Q: What does r2SCAN give for slip by 1/2[1-10] on (111) in AlAs in F-43m (in the glide set) (remark: not checked against measurements)?
A: The unstable stacking fault energy (also relaxed sideways) is 1344 mJ/m² and the fraction of the slip at the energy's maximum (also relaxed sideways) is 0.25.

Q: What does r2SCAN give for the Hf vacancy in monoclinic hafnium(IV) oxide in P21/c (total magnetic moment 1 μB for q = -1 and 0 μB for q = -2, metastable configuration at q = -1) (remark: one charge is never the lowest (negative U); this method missed its lab check)?
A: The transition level above valence band (-1/-2) is 1.23 eV and the transition level below conduction band (-1/-2) is 3.35 eV.

Task: estimate the optB88-vdW//rev-vdW-DF2 result for the reaction MoOCl4(g) + 2 SiCl4(g) + 7 H2(g) → MoSi2(s) + 12 HCl(g) + H2O(g) (remark: this method missed its lab check, putting depositions too far uphill).
Answer: electronic reaction energy 6.29 eV, reaction free energy with each gas at 1 bar (200 °C) 4.11 eV, reaction free energy with each gas at 1 bar (300 °C) 3.62 eV and reaction free energy with each gas at 1 bar (400 °C) 3.13 eV

Task: estimate the transition-state theory on HSE06-D3(BJ)//r²SCAN+rVV10 (no better than guessing on published processes) result for the initial uptake of PCl3 with no inhibitor on Si(110), with one H on each top Si atom versus amorphous SiO2 with 4.1 OH per nm² (p_precursor = 10 Pa) (remark: r2SCAN+rVV10 missed its lab check on sticking probabilities; first steps on ideal surfaces, not a film's selectivity; one patch of a glass that a learned potential made; the slab has a lower form; this approach missed its lab check on selectivity).
Answer: log10 of the uptake rate on H-terminated Si(110) over that on SiO2 (600 °C) -4.2

Q: What does r2SCAN give for an Cu adatom on the (331) surface of fcc Cu (unreconstructed surface) (remark: this method missed its lab check)?
A: The migration barrier (along [-110]) is 0.34 eV, the activation energy of diffusion, formation plus migration (along [-110]) is 0.69 eV, the migration barrier (across [-110]) is 0.82 eV and the activation energy of diffusion, formation plus migration (across [-110]) is 1.16 eV.

Task: estimate the r²SCAN on r²SCAN+rVV10 geometries result for a free-standing (111) film of 5 cation layers cut from cubic P-43m ZrO2 (with 2 × (O replaced by 2 F) on each face per 45 Å² cell) (remark: not checked against measurements).
Answer: energy of the crystal that it was cut from relative to the bulk monoclinic (P21/c) phase 112.2 meV per cation

Task: estimate the optB88-vdW//r²SCAN+rVV10 result for MoCl5 adsorbed on a full inhibitor layer of butanoic acid (bound by nPrCOOH + OH* → C4H7O2* + H2O; 4.5 per nm²), less one molecule per cell, on amorphous Al2O3 with 7.2 OH/nm² (A = 1.11 nm² per cell) (remark: not checked against measurements; one patch of a glass that a learned potential made; the reference layer relaxed to a lower form; the slab has a lower form).
Answer: molecular adsorption energy (negative if bound) -1.56 eV

Q: What does HSE06 on r²SCAN geometries give for an O atom (neighbours Ga at 1.84 Å (which has 4 O), Zn at 1.91 Å (4 O), Zn at 1.99 Å (5 O); 2.96 Å from the defect) at an O vacancy holding one H (charge 0; as H on metal; the missing O was bonded to 3 Ga; nearest metals Ga at 1.5 Å, Ga at 2.0 Å, Ga at 2.7 Å, Zn at 2.8 Å and Zn at 3.4 Å) in amorphous Ga-Zn mixed oxide with a molar Ga-to-Zn ratio of 2:1 (remark: a learned potential made the glass; this form is never the stable one in HSE06)?
A: The net s spin on the atom (in its PAW sphere) is 0.008 electrons and the net p spin on the atom (in its PAW sphere) is 0.078 electrons.